| Compound | Symmetry | Case | Method | Remark | (0/-) defect level above the top of the valence band [eV] | (0/-) defect level below the bottom of the conduction band [eV] |
|---|---|---|---|---|---|---|
| IGZO (InGaZnO4) | P2/m, no. 10 | point defect P_O, cations ordered, O site, first shell of 2 Ga + 2 Zn with mean distance 2.03 Å, m_tot = 1 μB at q = 0 and 0 μB at q = -1, metastable (not lowest-energy) state at q = -1 | DD-r2SCAN | one charge is never the lowest (negative U) | 3.12 | 0.96 |